Task: estimate the DFT (r2SCAN) result for an interstitial B atom (B$_{i}$) in silicon (Si) (in the lowest form on its migration path) (remark: a rival form or path lies close; this method missed its lab check).
Answer: lowest principal value of the elastic dipole (positive if it expands the crystal) (charge +1, Fermi level at the valence band top) -3.8 eV, middle principal value of the elastic dipole (positive if it expands the crystal) (charge +1, Fermi level at the valence band top) -1.4 eV and highest principal value of the elastic dipole (positive if it expands the crystal) (charge +1, Fermi level at the valence band top) -1.4 eV

Task: estimate the r2SCAN+rVV10 result for the reaction O-H* + HfCp(NMe2)3 → O-Hf(NMe2)3* + CpH (HfCp(NMe2)3 = (cyclopentadienyl)tris(dimethylamido)hafnium) on methylated amorphous SiO$_{2}$ with 2.8 Si-CH$_{3}$/nm² and 1.4 OH/nm² (model of SiOCH) (1.45 nm² cell) (remark: not checked against measurements; one patch of a glass that a learned potential made; the gaseous product is hardly bound there; the slab may have a lower form).
Answer: reaction energy (from the separated reactants to the adsorbed products) -0.49 eV